When YHfZr (space group P3m1) is calculated with SevenNet-l3i5 (machine-learned potential), the formation energy is 0.10 eV/atom.

When Sn9Si (space group I-4) is calculated with GAM, the formation energy is 0.05 eV/atom.

When orthorhombic GaH₄Na (space group Cmcm, orthorhombic) is calculated with PET-MAD-S 1.6+D3(BJ) (machine-learned potential), the formation energy is -0.14 eV/atom.

We ran MS0 on tetragonal BaNO₂Ta (space group P4mm, tetragonal) and found that its formation energy is -2.47 eV/atom.